DFT results

[PBEsol] GeHfO4 in Cmmm: ΔE_f = -2.56 eV/atom
[MACE-MPA-0 (machine-learned potential)] SrNi2Ge2 in I4/mmm: ΔE_f = -0.51 eV/atom
[PBE+U] Mn2PbO4 in Ama2: ΔE_f = -1.66 eV/atom
[PBE] B3AlN2P2 in P3m1 (remark: doubtful: it includes the strain energy of another functional's geometry): ΔE_f = -0.47 eV/atom
[PBEsol] LaBa2Cu3O7 in Pmmm: ΔE_f = -1.84 eV/atom
[PBE] BiSbTe3, two-dimensional (2D) nanosheet: ΔE_f = -0.17 eV/atom
[PBE] SrInAlO4 in R3m (remark: doubtful: it includes the strain energy of another functional's geometry): ΔE_f = -2.20 eV/atom
[LDA] LaBi2TiO6 in R3 (remark: doubtful: it includes the strain energy of another functional's geometry): ΔE_f = -2.39 eV/atom
[PBEsol] Mg3ZnO4 in C2/c (remark: doubtful: it includes the strain energy of another functional's geometry): ΔE_f = -2.42 eV/atom
[r²SCAN] AlGaSbAs in Cm: ΔE_f = -0.35 eV/atom
[LDA] RuNb3O8 in Immm: ΔE_f = -2.70 eV/atom
[r²SCAN] HgMnSSe in R3m (remark: doubtful: it includes the strain energy of another functional's geometry): ΔE_f = -0.49 eV/atom
[revTPSS] Ni2NF in P-4m2 (remark: doubtful: it includes the strain energy of another functional's geometry): ΔE_f = -0.26 eV/atom
[RPBE] Ba3HfPb2O9 in P4/mmm (remark: doubtful: it includes the strain energy of another functional's geometry): ΔE_f = -2.03 eV/atom
[rSCAN] Mg2Sn3O5 in R3m (remark: doubtful: it includes the strain energy of another functional's geometry): ΔE_f = -1.69 eV/atom
[PBE+D3(BJ)] SnZnTe2 in P-6m2: ΔE_f = -0.09 eV/atom
[MACE-MPA-0 (machine-learned potential)] KScHf2O6 in Pmm2: ΔE_f = -3.27 eV/atom
[PBEsol] AuInS2 in P3m1: ΔE_f = -0.23 eV/atom
[SevenNet-l3i5 (machine-learned potential)] Tl2Cd2CuO6 in I4/mmm: ΔE_f = -0.61 eV/atom
[PBE] B-Nb2O5 in C2/c (remark: doubtful: it includes the strain energy of another functional's geometry): ΔE_f = -2.62 eV/atom; vs lab value: Nb2O5 (phase not stated): formation enthalpy -2.821 eV/atom (298 K)
[LAK] HgZn4Te5 in I-4 (remark: doubtful: it includes the strain energy of another functional's geometry): ΔE_f = -0.48 eV/atom
[SevenNet-l3i5 (machine-learned potential)] Sr2HfSnO6 in P4/mbm: ΔE_f = -2.81 eV/atom
[LAK] Sr2NbSnO6 in P4/mmm (remark: doubtful: it includes the strain energy of another functional's geometry): ΔE_f = -2.79 eV/atom
[MS2] Au2AgSn in P-6m2 (remark: doubtful: it includes the strain energy of another functional's geometry): ΔE_f = -0.01 eV/atom